Calculated properties

Calculations on a pair made of Si-site P and C-site B in 3C-silicon carbide (No. 216) with r2SCAN yield a minimum energy found with respect to the nearest pair for charge 0 and defect–defect distance 3.61 Å of 0.85 eV.

With r2SCAN+rVV10 with HSE06 band edges, we obtain for Be-site Ga in SiS2-type beryllium chloride (optimal growth conditions for forming the defect) an E_form (E_F at midgap) of 1.68 eV.

With r2SCAN+rVV10 with HSE06 band edges, we obtain for Mg-site Al in ordered Mg0.5Cd0.5Te (No. 31) (optimal growth conditions for forming the defect) an E_form (E_F at midgap) of 0.11 eV.

With r2SCAN with HSE06 band edges, we obtain for O-site N in tetragonal zirconia (optimal growth conditions for forming the defect) (remark: further charges may be stable) an E_form (E_F at midgap) of 1.39 eV.